Calculated properties

α-cristobalite SiO2(101) slab bearing 4.9 single silanols (≡Si-OH) per square nanometer of surface, band of the antisymmetric C-H stretch of CH3 bonded to Al (2 modes per cell) at the reacting site after the step O-SiMe3* + AlMe2(OiPr) → O-AlMe(OiPr)* + SiMe4 (earlier: SiMe3(NMe2) binds at O-H and loses NMe2 as HNMe2), supercell cross-section 1.6 nm² by r²SCAN+rVV10 (remark: the product may have lower forms) → ⟨d⟩ of the stretching bonds 1.096 Å, Cartesian interatomic force constant along the bond 29.7 eV/Å²
AlN(10-10) surface with each top-layer Al capped by one NH2 and each top-layer N by one H, band of the C-C stretch of CH3 bonded to C (mixed with the rock of CH3 bonded to C; the higher in wavenumber of 2 such; 2 modes per cell) at the reacting site after the step N-H* + Hf(NEtMe)4 → N-Hf(NEtMe)3* + HNEtMe, supercell cross-section 0.9 nm² by r²SCAN+rVV10 (remark: the product may have lower forms) → ⟨d⟩ of the stretching bonds 1.529 Å